First-principles data

crystal  case  theory  remark  O 1s BE shift (initial state only) vs. mean O BE of the defect-free film [eV]  O 1s binding energy shift without final-state effects, relative to the same atom in the absence of the defect [eV]
InGaZnO$_4$ in the amorphous phase  O atom (bonded to 2 In and 1 Ga; 3.51 Å from the defect) at an O vacancy (charge +2; the missing O was bonded to 3 In and 1 Zn; nearest metals In at 2.2 Å, Zn at 2.3 Å, In at 2.4 Å, In at 2.6 Å and Ga at 3.1 Å)  r²SCAN  not checked against measurements; a learned potential made the glass; without the cell's charged background, about 0.2 eV higher per unit of positive charge; with the core hole its sign may differ  0.62  0.04